Calculated properties

tetragonal CaCoP (space group P4/nmm, tetragonal); r2SCAN+rVV10; absorption of a small sphere in water (400 to 700 nm) 28 μm²/μm³; absorption of a small sphere in water (700 to 1350 nm) 8.7 μm²/μm³
trigonal LaMgIr2Ga2 (space group P-3m1, trigonal); DFT-r2SCAN; absorption of a small sphere in water (400 to 700 nm) 17 μm²/μm³; absorption of a small sphere in water (700 to 1350 nm) 5.4 μm²/μm³